Computed values

When cubic TiCuAl6 (No. 225) is calculated with EAM (force field), the bulk modulus K is 81 GPa.
We ran HSE12s on Ga5PAs2Sb2 (Imm2) and found that its bulk modulus K is 67 GPa.
We ran vdW-DF-C09 on tetragonal MoCu2 (No. 139) and found that its bulk modulus K is 208 GPa.
When tetragonal ScRhZn2 (No. 139) is calculated with PBEsol, the bulk modulus K is 133 GPa.
When orthorhombic Sc2Pd2LiAu (No. 38) is calculated with PBEsol, the bulk modulus K is 106 GPa.
When tetragonal NbZn3Pt4 (No. 139) is calculated with HSE06, the bulk modulus K is 203 GPa.
When orthorhombic Ta2NbMoP4 (No. 25) is calculated with MACE-MPA-0 (machine-learned potential), the bulk modulus K is 195 GPa.
When monoclinic Ca6Te2S3Se (No. 5) is calculated with PBEsol, the bulk modulus K is 50 GPa.
When orthorhombic Na2CuBi (No. 63) is calculated with SevenNet-0 (machine-learned potential), the bulk modulus K is 22 GPa.
When tetragonal LaAuIn5 (No. 123) is calculated with SevenNet-l3i5 (machine-learned potential), the bulk modulus K is 58 GPa.
We ran PBEsol on orthorhombic MnIrRhSn (No. 47) (remark: not the ground state) and found that its bulk modulus K is 207 GPa.
We ran PBEsol on HfTi3S8 (R-3m) and found that its bulk modulus K is 51 GPa.
We ran SevenNet-0 (machine-learned potential) on TaNbW2C2 (Pm) and found that its bulk modulus K is 271 GPa.
We ran MACE-MPA-0 (machine-learned potential) on tetragonal NaLiSeO4 (No. 82) and found that its bulk modulus K is 33 GPa.
We ran PBEsol on tetragonal Ag4TeSe5 (No. 87) and found that its bulk modulus K is 80 GPa.
We ran SOGGA on monoclinic In2BiSbTe4 (No. 10) and found that its bulk modulus K is 42 GPa.
We ran MACE-MPA-0 (machine-learned potential) on VNb3 (P4/mmm) and found that its bulk modulus K is 157 GPa.
We ran HSE06 on orthorhombic KCa2TaO5 (No. 71) and found that its bulk modulus K is 119 GPa.
We ran MACE-MPA-0 (machine-learned potential) on rhombohedral CoAuAg2 (No. 160) and found that its bulk modulus K is 109 GPa.
When cubic SrCaAu2 (No. 225) is calculated with PBEsol, the bulk modulus K is 51 GPa.
When orthorhombic Li5AuCu4 (No. 65) is calculated with PET-OMat-S (machine-learned potential), the bulk modulus K is 50 GPa.
When trigonal PbAg2Se2 (No. 164) is calculated with LDA, the bulk modulus K is 71 GPa.
We ran r2SCAN on tetragonal BaSr4Ca (No. 123) and found that its bulk modulus K is 12 GPa.
We ran PBEsol on cubic Mg2AgSb (No. 225) and found that its bulk modulus K is 57 GPa.
When monoclinic ZrTiZn10 (No. 12) is calculated with HSE06, the bulk modulus K is 90 GPa.
When monoclinic Ag5Ge (No. 12) is calculated with PBEsol, the bulk modulus K is 112 GPa.
We ran MACE-MPA-0 (machine-learned potential) on tetragonal Sc2PtAg (No. 123) and found that its bulk modulus K is 91 GPa.
We ran PET-OMAD-S (machine-learned potential) on tetragonal AgCuHgSnSe4 (No. 82) and found that its bulk modulus K is 55 GPa.
When monoclinic Cs4MoWO4S4 (No. 5) is calculated with SevenNet-l3i5 (machine-learned potential), the bulk modulus K is 10 GPa.
When tetragonal Zr2MoMg (No. 123) is calculated with PBEsol, the bulk modulus K is 92 GPa.
When orthorhombic Na2AlI3 (No. 71) is calculated with PBEsol, the bulk modulus K is 18 GPa.
We ran PBEsol on rhombohedral Al2PSb (No. 166) and found that its bulk modulus K is 83 GPa.